When the reaction Ru(cymene)(tmm)* → Ru(cyclo[C(C(CH3)2)CHCHC(CH3)CHCH])(tmm)* + H* on Ru(0001) precovered with 3.8 NH per nm² (1.59 nm² cell, cymene: p-cymene, tmm: trimethylenemethane) is calculated with optB88-vdW//rev-vdW-DF2 (remark: the same calculation in rev-vdW-DF2 missed its lab check on clean surfaces' barriers; any barrier to entering the layer is left out), the ETS relative to the gas-phase reactant is -0.49 eV.

When the elementary step Rh(CH2CHCH2)3* → Rh(CH2CHCH2)2* + CH2CHCH2* over Rh(111) in the presence of 7.6 preadsorbed CO species per nm² (1.57 nm² of surface per periodic cell) is calculated with rev-vdW-DF2 (remark: this method missed its lab check on clean surfaces' barriers; the path may rise further; any barrier to entering the layer is left out; only an estimate, as no saddle converged), the ETS relative to the gas-phase reactant is -1.64 eV.

When the dissociation of adsorbed HCOOH into adsorbed HCOO and H on C6H6-precovered Mo(110) (1.7 C6H6 per nm²) (1.75 nm² of surface per periodic cell) is calculated with RPBE//rev-vdW-DF2 (remark: any barrier to entering the layer is left out), the ETS relative to the gas-phase reactant is -0.01 eV.

We ran RPBE//rev-vdW-DF2 on the dissociation of adsorbed CH3CH(CH3)OH into adsorbed CH3CH(CH3)O and H on CH2CHCH2-precovered Ir(111) (2.9 CH2CHCH2 per nm²) (1.03 nm² of surface per periodic cell) (remark: any barrier to entering the layer is left out) and found that its ETS relative to the gas-phase reactant is 1.59 eV.